Hf3Pt (space group Pm-3n)
functional: PBEsol
polycrystalline Poisson's ratio ν (Hill average): 0.379
longitudinal acoustic velocity (polycrystalline average): 3.637 km s⁻¹
isotropic aggregate VS: 1.606 km s⁻¹
Debye temperature from elastic constants: 202.2 K

BaPtZn3 (space group Pm-3m)
functional: HSE06
polycrystalline Poisson's ratio ν (Hill average): 0.325

Pd3Cd (space group Pm-3m)
functional: PBEsol
polycrystalline Poisson's ratio ν (Hill average): 0.381
longitudinal acoustic velocity (polycrystalline average): 4.428 km s⁻¹
isotropic aggregate VS: 1.944 km s⁻¹
Debye temperature from elastic constants: 262.1 K

TiRuRhAl (space group F-43m)
functional: LDA
polycrystalline Poisson's ratio ν (Hill average): 0.268
longitudinal acoustic velocity (polycrystalline average): 6.968 km s⁻¹
isotropic aggregate VS: 3.925 km s⁻¹
Debye temperature from elastic constants: 547.3 K

Tl2NiCl5 (space group I4mm)
functional: r2SCAN
remark: doubtful
polycrystalline Poisson's ratio ν (Hill average): 0.418

Sr2UNiO6 (space group Fm-3m)
functional: PBEsol
polycrystalline Poisson's ratio ν (Hill average): 0.337
longitudinal acoustic velocity (polycrystalline average): 5.383 km s⁻¹
isotropic aggregate VS: 2.670 km s⁻¹
Debye temperature from elastic constants: 376.4 K

RbCl (space group Fm-3m), on the lattice of KCl
functional: r2SCAN
polycrystalline Poisson's ratio ν (Hill average): 0.368
experiment: unstrained RbCl (rock salt, Fm-3m): Poisson's ratio = 0.295 (298 K, Hill average of single-crystal elastic constants, ultrasonic pulse)

Sr2ScAuO6 (space group Fm-3m)
functional: PBEsol
polycrystalline Poisson's ratio ν (Hill average): 0.270
longitudinal acoustic velocity (polycrystalline average): 6.374 km s⁻¹
isotropic aggregate VS: 3.579 km s⁻¹
Debye temperature from elastic constants: 506.6 K